First-principles data

| formula | space group | system | functional | result |
|---|---|---|---|---|
| pyrite-type iron ditelluride | Pa-3 | (001)-oriented surface, thickness t = 6.2 Å | LDA | work function 4.80 eV |
| chromium oxide trifluoride | P4₁ | neutral fluorine vacancy defect (site 2 of 3), supercell size: 40 atoms | HLE16 | M_tot per cell 9 μ_B; maximum local spin moment 2.790 μ_B |
| NpPd₂Ge₂ | I4/mmm | (100)-oriented surface, thickness t = 6.2 Å | PBEsol | average nearest-neighbor distance 2.561 Å; distance between the top and bottom atomic planes of the slab 4.463 Å; minimum interatomic distance 2.417 Å |
| strontium molybdate | C2/c | gold-for-molybdenum substitution, 1 of 4 replaced | LDA | M_tot per cell 3 μ_B; maximum local spin moment 0.507 μ_B |